DFT results

Compound  System  Method  d(Al–F) for the bond formed by the reaction [Å]  Aluminum-fluorine bond order from Mayer analysis for the bond that the reaction forms
reactant complex (RC) for the ligand-exchange reaction ZrH2F2 + AlH3 → ZrH3F + AlH2F in the gas phase  2S+1 = 1  ωB97X-D3(BJ)  3.93  0.00